Simulation summary

Calculations on a neutral Al vacancy in Y4Au3Al in Pmm2 (32-atom cell) with r2SCAN+SOC yield a near-Fermi-level density of states (DOS, window half-width ≈ 0.4 eV) of 0.736 states/eV per atom.
Calculations on TiNb<sub>4</sub>TaC<sub>6</sub> in P1, No. 1 with DFT-LDA yield a near-Fermi-level density of states (DOS, window half-width ≈ 0.4 eV) of 0.342 states/eV per atom.
Calculations on Se substituting for B (9-fold site) in Nb3B4 in C2/m (1 in 20) with HISS yield a near-Fermi-level density of states (DOS, window half-width ≈ 0.4 eV) of 0.267 states/eV per atom.
Calculations on Ta3Ru4Al in P4/mmm with HISS yield a near-Fermi-level density of states (DOS, window half-width ≈ 0.4 eV) of 0.330 states/eV per atom.
With DFT-LDA, we obtain for substitutional palladium on the molybdenum site (6-fold site) in Mo<sub>3</sub>B<sub>2</sub> in P4/mbm, No. 127 (1 out of 18) a near-Fermi-level density of states (DOS, window half-width ≈ 0.4 eV) of 0.510 states/eV per atom.
With r2SCAN meta-GGA, we obtain for a neutral platinum vacancy (10-fold site) in LaPt<sub>4</sub>Zn<sub>6</sub> in P-6m2, No. 187 (simulation box of 33 atoms) a near-Fermi-level density of states (DOS, window half-width ≈ 0.4 eV) of 0.353 states/eV per atom.
Calculations on substitutional lutetium on the niobium site in L12 NbRu<sub>3</sub> in Pm-3m, No. 221 (1 out of 8) with r2SCAN meta-GGA yield a near-Fermi-level density of states (DOS, window half-width ≈ 0.4 eV) of 1.106 states/eV per atom.
With r2SCAN+rVV10, we obtain for substitutional indium on the silicon site (next to 4 Ge, 5 Si, 3 Ta and 2 Ti) in Ti<sub>2</sub>Ta<sub>2</sub>Ge<sub>3</sub>Si<sub>5</sub> in C2, No. 5 (1 out of 10) a near-Fermi-level density of states (DOS, window half-width ≈ 0.4 eV) of 0.279 states/eV per atom.
With r2SCAN+SOC, we obtain for LaPdGa in P-6m2, No. 187 a near-Fermi-level density of states (DOS, window half-width ≈ 0.4 eV) of 0.720 states/eV per atom.
With r2SCAN meta-GGA, we obtain for substitutional bismuth on the tellurium site (site 1 of 3) in a sheet of V<sub>2</sub>Te<sub>3</sub> (x_Bi = 5.56%) a near-Fermi-level density of states (DOS, window half-width ≈ 0.4 eV) of 0.517 states/eV per atom.
Calculations on Mg<sub>2</sub>Cd<sub>2</sub>PdPtCu<sub>6</sub> in R3m, No. 160 with DFT (PBEsol) yield a near-Fermi-level density of states (DOS, window half-width ≈ 0.4 eV) of 0.309 states/eV per atom and an enthalpy of mixing ΔH<sub>mix</sub> from the R-3m end members Mg<sub>4</sub>PdPtCu<sub>6</sub> and Cd<sub>4</sub>PdPtCu<sub>6</sub> of -18.95 meV per atom.
Calculations on S substituting for As in In5N2PAs2 in Cm (1 in 6) with r2SCAN meta-GGA yield a near-Fermi-level density of states (DOS, window half-width ≈ 0.4 eV) of 0.107 states/eV per atom.
Calculations on substitutional copper on the niobium site in NbO in Pm-3m, No. 221 (1 out of 12) with r2SCAN meta-GGA yield a near-Fermi-level density of states (DOS, window half-width ≈ 0.4 eV) of 0.378 states/eV per atom.
Calculations on substitutional cadmium on the gallium site (site 2 of 5) in Ba<sub>2</sub>CuGa<sub>7</sub> in Cmm2, No. 35 (1 out of 21) with DFT (PBEsol) (remark: doubtful) yield a near-Fermi-level density of states (DOS, window half-width ≈ 0.4 eV) of 0.363 states/eV per atom.
With r2SCAN+SOC, we obtain for WTiC<sub>2</sub> in P31m, No. 157 a near-Fermi-level density of states (DOS, window half-width ≈ 0.4 eV) of 0.410 states/eV per atom.
Calculations on substitutional iron on the titanium site (6-fold site) in epsilon-TiO (1 out of 18) with DFT-LDA (remark: doubtful: the average over energy may be far from the value at the Fermi level itself, and can even change the other way) yield a near-Fermi-level density of states (DOS, window half-width ≈ 0.4 eV) of 0.227 states/eV per atom.